Calculated properties

At the r2SCAN meta-GGA level, DyCuOSe (P4/nmm) shows a formation energy of -2.21 eV per atom. According to HSE06 hybrid DFT, magnesium chromate(VI) (MgCrO4) (Cmcm, #63) has a calculated band gap of 3.79 eV. According to r2SCAN meta-GGA, a (001) slab of Pd6B (C2/c, #15) (remark: on (001), next to Pd) has a barrier to splitting adsorbed H2O in r2SCAN of 1.23 eV, a barrier to splitting gaseous H2O in r2SCAN of 0.83 eV, an energy of H2O's fragments side by side in r2SCAN of 0.23 eV and a transition-state energy for splitting H2O in r2SCAN of 0.832 eV. According to r²SCANh, Ag8Ga7AlO16 (P1, #1) has a calculated band gap with spin-orbit coupling of 1.59 eV, a density of 6.31 g/cm³ and an energy above competing phases of 72 meV/atom. At the r2SCAN meta-GGA level, MgPt4Ag (Cmmm, #65) shows a calculated band gap of 0.00 eV. According to r²SCAN+U, Zn8Fe4(NO4)(PO4)7 (P1, #1) (remark: the magnetic order is undecided) has a largest atomic moment of 3.53 μB, a magnetisation of 0.30 T and a lead of parallel spins over the best other order of 0.0 meV per magnetic atom. According to r2SCAN meta-GGA, a (100) slab of Pb8In15AlO40 (Cm, #8) has a surface energy of 0.94 J/m². At the r²SCAN with spin-orbit coupling level, BiInTe2 (R-3m, #166) shows an inversion energy by r2SCAN (negative if inverted) of 0.59 eV. According to r²SCAN+rVV10, a (001) slab of LaZrRh (P4/nmm, #129) has a surface energy of 1.11 J/m². At the derived from HSE06, and from the study of self-trapping (r²SCAN+rVV10, with the carrier's self-interaction removed), with any spin-orbit correction level, BaTeF6 (Fdd2, #43) shows a calculated band gap, with any spin-orbit shift, less the depth of the self-trapped hole's level of 2.55 eV. According to r²SCAN+rVV10, Hf3SiO8 (I-42m, #121) has a mean surface energy of the equilibrium shape of 1.86 J/m², a share of the equilibrium shape on its main form of face of 30 %, a flatness of the equilibrium shape of 1.08, an elongation of the equilibrium shape of 1, a sphericity of the equilibrium shape of 0.955 and a formation energy of a 5 nm particle of -3.484 eV per atom. According to r2SCAN meta-GGA, a (10-12) slab of Ta3V7Si6 (P-62m, #189) has a work function of 4.43 eV. At the the study of adsorption in BEEF-vdW (on RPBE's structures) level, a (010) slab of Hf3Zn11 (Cmmm, #65) (slab: large) shows a spread of the adsorption energy of H over BEEF-vdW's ensemble of 0.10 eV, a spread of the adsorption energy of N over BEEF-vdW's ensemble of 0.32 eV and a spread of the adsorption energy of H less that of N over BEEF-vdW's ensemble of 0.29 eV. At the r2SCAN meta-GGA level, ZrSnS3 (Pnma, #62) shows a density of 4.07 g/cm³, an energy above competing phases of -18 meV/atom and a cohesive energy of 4.85 eV/atom. When ZrSnS3 (Pnma) is measured, the density is 4.302 g/cm³ (orthorhombic, calculated from X-ray cell). According to r2SCAN meta-GGA, double perovskite LiBa2ReO6 has a volume of 13.4 Å³ per atom. At the r2SCAN meta-GGA level, wolframite-type nickel(II) molybdate shows a volume of 10.5 Å³ per atom.